Calculated properties

| Formula | Method | Remark | Static dielectric constant |
|---|---|---|---|
| amorphous 73.7SnO2·11.7Al2O3·14.5SiO2 | r2SCAN meta-GGA | a learned potential made the glass | 13.2 |
| amorphous In14As20Sb21Se45 | r2SCAN meta-GGA | a learned potential made the glass | 23.5 |
| amorphous 83.7SiO2·16.3Al2O3 | r2SCAN meta-GGA | a learned potential made the glass | 4.58 |
| amorphous Si0.51Y0.19Mg0.18B0.12O1.253N0.275 | r2SCAN meta-GGA | a learned potential made the glass | 8.83 |
| amorphous Sn40Ga23In19Zr18 oxide | r2SCAN meta-GGA | a learned potential made the glass | 15.0 |
| amorphous Si0.71B0.29O0.554N0.867 | r2SCAN meta-GGA | a learned potential made the glass | 5.94 |
| amorphous 32.3Al2O3·46.2SiO2·21.5B2O3 | r2SCAN meta-GGA | a learned potential made the glass | 5.61 |
| amorphous (SnO2)0.726(Ga2O3)0.223(In2O3)0.051 | r2SCAN meta-GGA | a learned potential made the glass | 13.9 |
| amorphous In45Zn36Sn19 oxide | r2SCAN meta-GGA | a learned potential made the glass | 14.3 |
| amorphous Si77B12Al11 oxynitride with 42% N | r2SCAN meta-GGA | a learned potential made the glass | 6.28 |
| amorphous Si59C21H20 (at.%, 2.322 g/cm3) | r2SCAN meta-GGA | a learned potential made the glass | 12.1 |
| amorphous 68.1Al2O3·31.9SiO2 | r2SCAN meta-GGA | a learned potential made the glass | 7.63 |